First-principles data

Cu4HfTe4 in P-43m / a fit to the RPA's screening (on r2SCAN's bands) / range-separation parameter: 1.24 Å⁻¹
BiGeNaTe₃ in P3m1, trigonal / r2SCAN+rVV10 / G-modulus: 22 GPa / E: 55 GPa
Nd₂O₃ in P3̄m1, trigonal / the Bethe-Salpeter equation (on r2SCAN's bands, from G0W0's gap) (remark: 4f levels left out) / calculated first bright exciton energy (based on the G0W0 gap): 5.76 eV
BaFPZn in P4/nmm, tetragonal / r2SCAN+rVV10 / calculated Kane energy EP of the lowest direct interband transition: 0.00 eV
Ca2MgPd2 in Immm / DFT (r2SCAN) / G-modulus: 26 GPa / E: 68 GPa
GaGeO₃ in P3̄1m, trigonal / DFT (r2SCAN) / static dielectric constant ε0: 9.1
CNb₂ in P3̄m1, trigonal / DFT (r2SCAN) / unscreened plasma frequency ωp from the r²SCAN functional: 3.12 eV / electrical resistivity of a square nanowire 8 nm wide at 300 K (r2SCAN): 51.9 micro-ohm cm / phonon-limited resistivity at 77 K from the Ziman formula (r2SCAN): 2.51 micro-ohm cm / Drude momentum relaxation time at T = 300 K calculated with r²SCAN: 21.6 fs / r2SCAN relative temperature coefficient of the electron-phonon resistivity, d(ln ρ)/dT, at 300 K: 0.415 % per K / ρ_max/ρ_min over crystal directions in r2SCAN: 1.19
hexagonal O₂SY₂ in P3̄m1, trigonal, temperature: 300 / DFT (r2SCAN) / r2SCAN-BTE phonon thermal conductivity at 300 K, maximised over all directions: 17.50 W m⁻¹ K⁻¹ / isotropic average of the lattice thermal conductivity tensor at 300 K without isotopic disorder (phonon Boltzmann equation, r2SCAN meta-GGA): 15.90 W m⁻¹ K⁻¹ / fractional four-phonon contribution to the inverse lifetime of heat-carrying phonons at 300 K from Boltzmann transport theory at the r2SCAN level: 3.6 % / mean free path above which phonons carry half of the heat at 300 K (Boltzmann transport, r²SCAN): 56.9 nm / lattice thermal conductivity κa at 300 K from r2SCAN BTE calculations: 17.50 W m⁻¹ K⁻¹ / phonon thermal conductivity along b at 300 K from r²SCAN Boltzmann transport calculations: 17.50 W m⁻¹ K⁻¹